DFT results

Within DFT-PBEsol, AuBr [I4₁/amd, No. 141] is found to have a second-order elastic constant C44 of -0.80 GPa.
Within PET-OMat-S (machine-learned potential), FeNb₃Rh₂ [P4/mmm, No. 123] is found to have a second-order elastic constant C44 of 63.83 GPa, a ν (Hill average) of 0.378, a vL (polycrystal) of 5.353 km s⁻¹, a S-wave velocity of the polycrystalline material of 2.369 km s⁻¹ and an elastic Debye temperature θD of 319.6 K.
Al₄As₂GaSb₃ [I4̄m2, No. 119] was studied in PET-OMAD-S (machine-learned potential), where its second-order elastic constant C44 equals 38.80 GPa, its ν (Hill average) equals 0.271, its Vickers hardness (empirical model) equals 4.449 GPa, its vL (polycrystal) equals 4.649 km s⁻¹, its S-wave velocity of the polycrystalline material equals 2.606 km s⁻¹ and its elastic Debye temperature θD equals 289.6 K.
scheelite-type O₄ScV was studied in DFT (r2SCAN), where its second-order elastic constant C44 equals 50.04 GPa, its ν (Hill average) equals 0.364, its vL (polycrystal) equals 7.605 km s⁻¹, its S-wave velocity of the polycrystalline material equals 3.516 km s⁻¹ and its elastic Debye temperature θD equals 538.8 K.